First-principles data

| Crystal | System | Theory | Remark | (-1/-2) charge transition level above the a-In$_{3}$GaZn$_{2}$O$_{8}$ VBM [eV] |
|---|---|---|---|---|
| interstitial-type O defect near the boundary of non-crystalline Al$_{2}$O$_{3}$ on non-crystalline In$_{3}$GaZn$_{2}$O$_{8}$ | 2.7 Å into the amorphous In3GaZn2O8 from interface 1, bonded to 1 In + 1 O + 1 Zn at charge +1, bonded to 2 Ga + 1 In at charge -2 | TASK | one site in one model; one charge is only metastable; the glass itself may hold the carrier; not converged with the cell's size; the same calculation in HSE06 missed its lab check | -0.07 |